Calculated properties

formula; system; functional; remark; result
V_As near the interface of coherently strained In0.5Ga0.5P on GaAs(001); 2.1 Å deep in GaAs, measured from interface 1, 4-fold coordinated by Ga; HISS; "one site in one model; a metastable level in HSE06; the defect moves or rebonds away from this site; includes a wider rearrangement of the stack; not converged with the cell's size; the same calculation in HSE06 missed its lab check"; Et − Ev (-2/-3), GaAs 0.77 eV
Ga substituting for As near the interface of Al2O3 with As-terminated GaAs(001); 6.5 Å into the GaAs from interface 2, the lower As-terminated (001) face of GaAs against Al2O3, at a site bonded to 4 Ga; HISS; "one site in one model; the same calculation in HSE06 missed its lab check"; Et − Ev (-1/-2), GaAs 0.96 eV
Ga at the As site near the GaAs(110) interface with HfO2 on top; at 5.2 Å into GaAs off interface 1, the GaAs (110) upper face bordering HfO2, with bonds to 4 Ga; r²SCAN; "one site in one model; the same calculation in HSE06 missed its lab check"; "Et − Ev (0/-1), GaAs 0.16 eV; Et − Ev (-1/-2), GaAs 0.43 eV"
V_As near the interface of coherently strained Al0.25Ga0.75As on GaAs(001); d_int = 7.8 Å in Al0.25Ga0.75As (interface #2), 1NN shell: 1 Al, 3 Ga; HISS; "one site in one model; a metastable level in HSE06; the same calculation in HSE06 missed its lab check"; "Et − Ev (+3/+2), GaAs 0.19 eV; Et − Ev (+1/0), GaAs 0.94 eV; Et − Ev (0/-1), GaAs 0.93 eV"